Within HSE06 hybrid DFT, O vacancy decorated with 2 F atoms near the amorphous Al₂O₃/amorphous InGaZn₄O₇ interface (z = 1.9 Å into amorphous Al₂O₃, with z = 0 at interface 1) (remark: one site in one model; a lower structure may be missing; not checked against measurements) is found to have an E_B (bound if positive) relative to 2 separate interstitial F atoms at 3.7 Å in a-Al₂O₃, for E_F = E_VBM(a-InGaZn₄O₇) of 1.87 eV, a binding energy (positive if bound) relative to 2 separate atoms of interstitial F 3.7 Å into the amorphous Al₂O₃, Fermi level at mid-gap of amorphous InGaZn₄O₇ of 1.96 eV and a binding energy of 2 F atoms relative to separate interstitials 3.7 Å into amorphous Al₂O₃ (positive if bound), Fermi level at the amorphous InGaZn₄O₇ conduction-band edge of 1.96 eV.